DFT results

We ran PBEsol on HSE06 geometries on gold incorporated on the silicon sublattice in 3C-carborundum (3C polytype, charge -1, spin 1, about C3v symmetry, nucleus: C with 4 Si at 1.87 to 1.89 Å, 4.82 Å from the atom with the most spin, mean of 3 alike) (remark: the ground state is unsure) and found that its isotropic ¹³C hyperfine coupling a is 2.09 MHz, its axial ¹³C hyperfine coupling b (A∥ = a + 2b) is 1.23 MHz and its net spin on the atom (in its Voronoi cell) is 0.021 electrons.
We ran DFT-HSE06 on Li on C's site in C [Fd-3m] (charge -1, spin 1, about Cs symmetry, nucleus: C with 3 C at 1.49 Å and 1 Li at 1.81 Å, with the most spin, mean of 2 alike) and found that its isotropic ¹³C hyperfine coupling a is 65.5 MHz, its axial ¹³C hyperfine coupling b (A∥ = a + 2b) is 28.0 MHz, its net spin on the atom (in its Voronoi cell) is 0.462 electrons, its net s spin on the atom (in its PAW sphere) is 0.028 electrons and its net p spin on the atom (in its PAW sphere) is 0.301 electrons.